DFT results

At the TPSS level, Cd3SeTe2 [P3m1, No. 156] (+1% [1-100] uniaxial strain) shows a computed direct gap E_g,dir of 0.429 eV.
At the PBE level, GaSb [I-4m2] shows a mean atomic volume of 24.4 Å³ per atom.
At the PBE level, zinc-blende ZnS [F-43m, No. 216] (remark: doubtful: it includes the strain energy of another functional's geometry) shows a formation energy from the elements of -0.79 eV atom⁻¹. In the lab, it shows a formation enthalpy of -206 kJ/mol (sphalerite, 298 K).
According to PBE, chalcopyrite CuGaSe2 [I-42d] (at 3 GPa) has a unit-cell edge length a of 5.588 angstrom, a c lattice constant of 11.09 angstrom, a density of 5.585 g/cm³, an avg. NN distance r_NN of 2.403 angstrom, a smallest first-neighbour distance of gallium of 2.436 angstrom and a longest Ga–neighbour distance in the first coordination sphere of 2.436 angstrom. In the lab, CuGaSe2 (chalcopyrite, I-42d) at ambient pressure shows a = 5.614, c = 11.03 Å (298 K) and a density of 5.56 g/cm³.
According to PBE0@PBE, Ba2OBr2 [Ibam] has a computed band gap of 5.14 eV.
At the LDA level, MoGeSi [I4mm, No. 107] shows an electronic DOS in a window of about ±0.2 eV centered on the Fermi energy of 0.122 states/eV per atom.
According to PBEsol, NiSi [Pmmn] has a softest optical mode frequency at q = 0 (negative if unstable) of 181.1 1/cm.
According to PBE+U, K2Na4MnO5 [Cmcm] has a unit-cell edge length a of 10.42 angstrom, a b-axis lattice constant of 6.143 angstrom and a c lattice constant of 11.19 angstrom.